Calculated properties

thermal ALD of CuAl2 on Al/Cu-terminated θ-CuAl2(101) from Cu(P(CH3)3)Cp, then AlI3, then H2, doses: 10 Pa for 2 s then 100 Pa for 10 s then 100 Pa for 10 s, with 5 s purges
functional: a mean-field microkinetic model on RPBE//rev-vdW-DF2 (worse than guessing on published processes)
remark: this model missed its lab check; the precursor already loosens a ligand as it lands; the model has no sink for the precursor's carbon, so any that stays limits growth; saturation is unsure, as dense layers rebuild the surface; no growth of CuAl2, with solid C favoured; that may be false, as this functional puts deposition too far uphill
net growth per cycle of aluminum at a deposition temperature of 100 °C: -0.011 atoms/nm²
net growth per cycle of copper at a deposition temperature of 100 °C: 0.038 atoms/nm²
net growth per cycle of aluminum at a deposition temperature of 200 °C: 0.00 atoms/nm²
net growth per cycle of copper at a deposition temperature of 200 °C: 0.022 atoms/nm²

thermal ALD of CuAl on Al/Cu-terminated η2-CuAl(001) (axes b < c < a) from Cu(P(CH3)3)(acac), then AlH(CH3)2, doses: 10 Pa for 2 s then 100 Pa for 10 s, with 5 s purges, acac: acetylacetonate
functional: a mean-field microkinetic model on rev-vdW-DF2 (worse than guessing on published processes)
remark: this model missed its lab check; growth from the precursor alone may be false; the model has no sink for the precursor's carbon, so any that stays limits growth; saturation is unsure, as dense layers rebuild the surface; by-products leave only because the model's crowding weakens their binding; growth, off the film's composition, with solid Al2O3 favoured; the co-reactant alone keeps depositing its own metal
net growth per cycle of aluminum at a deposition temperature of 100 °C: 15 atoms/nm²
net growth per cycle of copper at a deposition temperature of 100 °C: 5.4 atoms/nm²